According to PET-OMAD-S (machine-learned potential), SrAg₄ (I4/mmm, tetragonal) has a heat of formation of -0.1 eV/atom.